r2SCAN run on m-hafnia, oxygen vacancy defect neighboring a niobium-on-hafnium substitution finished: binding energy (positive if they attract) (Nb_Hf(+1) + v_O(+2) → Nb_Hf–v_O(+3)) = -0.36 eV, binding energy (positive if they attract) (Nb_Hf(+1) + v_O(+1) → Nb_Hf–v_O(+2)) = 0.20 eV, binding energy (positive if they attract) (Nb_Hf(0) + v_O(+1) → Nb_Hf–v_O(+1)) = 0.59 eV, binding energy (positive if they attract) (Nb_Hf(0) + v_O(0) → Nb_Hf–v_O(0)) = 0.69 eV, binding energy (positive if they attract) (Nb_Hf(-1) + v_O(0) → Nb_Hf–v_O(-1)) = 0.59 eV, binding energy (positive if they attract) (Nb_Hf(-1) + v_O(-1) → Nb_Hf–v_O(-2)) = 0.56 eV
HSE06 run on alpha-quartz silicon dioxide in No. 154, fluorine-on-oxygen substitution neighboring an aluminum-on-silicon substitution (remark: the host may rearrange around F_O(0)) finished: binding energy (positive if they attract) (between neutral defects) = 6.31 eV
HSE06 run on HfZrO4 (HZO) in No. 7, lanthanum-on-zirconium substitution neighboring an aluminum-on-zirconium substitution, ordered arrangement of the alloy atoms (remark: the host may rearrange around Al_Zr–La_Zr(0)) finished: binding energy (positive if they attract) (Al_Zr(0) + La_Zr(0) → Al_Zr–La_Zr(0)) = 1.57 eV
HSE06 run on monoclinic zirconium dioxide in No. 14, titanium-on-zirconium substitution neighboring a hafnium-on-zirconium substitution finished: binding energy (positive if they attract) (Hf_Zr(0) + Ti_Zr(+1) → Hf_Zr–Ti_Zr(+1)) = -0.09 eV, binding energy (positive if they attract) (Hf_Zr(0) + Ti_Zr(0) → Hf_Zr–Ti_Zr(0)) = 0.00 eV, binding energy (positive if they attract) (Hf_Zr(0) + Ti_Zr(-1) → Hf_Zr–Ti_Zr(-1)) = 0.01 eV, binding energy (positive if they attract) (Hf_Zr(0) + Ti_Zr(-2) → Hf_Zr–Ti_Zr(-2)) = 0.02 eV